{"compound": "NaMnBi", "space_group": "P4/nmm, no. 129", "method": "r2SCAN+rVV10", "ρ_calc [g/cm³]": 6.18, "formation energy with respect to competing phases [meV per atom]": -79, "E_coh [eV per atom]": 2.72}
{"compound": "KLiPt", "space_group": "P63/mmc, no. 194", "method": "r2SCAN", "ρ_calc [g/cm³]": 5.41, "formation energy with respect to competing phases [meV per atom]": 303, "E_coh [eV per atom]": 2.83}
{"compound": "CsRbSr2F6", "space_group": "R32", "method": "r2SCAN", "ρ_calc [g/cm³]": 4.04, "formation energy with respect to competing phases [meV per atom]": 34, "E_coh [eV per atom]": 4.68}
{"compound": "Ti6SnBAs", "space_group": "P-6", "system": "no spin", "method": "r2SCAN", "ρ_calc [g/cm³]": 5.77, "E_coh [eV per atom]": 5.15, "N(E_F) [per eV per atom]": 0.483}